Computed values

crystal, theory, remark, activation barrier from the adsorbed reactant [eV]
SiClF3(ads) → SiClF2(ads) + F(ads) on Si-terminated PtSi(011) (axes b < a < c), RPBE//rev-vdW-DF2, "the reactant is unbound in this method, so this means little", 1.06
bond scission of adsorbed SiICH2CHCH2 that gives CH2CHCH2* and SiI* on the Si-terminated (111) surface of CoSi2, optB88-vdW//rev-vdW-DF2, the same calculation in rev-vdW-DF2 missed its lab check, 1.20